DFT results

A Ge–Ge defect pair (Ge$_{Y}$–Ge$_{Y}$) in bixbyite Y$_2$O$_3$ (charge 0, on the Y site with 6 O at 2.25 to 2.33 Å and the Y site with 6 O at 2.28 Å) was studied in r²SCAN (remark: such values missed their lab check, which had only other elements), where its initial-state Y 3d binding-energy shift from the perfect crystal (one atom 2.8 Å from the defect's centre) equals 0.10 eV, its initial-state Y 3d binding-energy shift from the perfect crystal (one atom 4.7 Å from the defect's centre) equals -0.05 eV, its initial-state Y 3d binding-energy shift from the perfect crystal (one atom 4.9 Å from the defect's centre) equals -0.10 eV, its initial-state Y 3d binding-energy shift from the perfect crystal (one atom 5.1 Å from the defect's centre) equals 0.43 eV and its initial-state Y 3d binding-energy shift from the perfect crystal (one atom 5.4 Å from the defect's centre) equals -0.01 eV.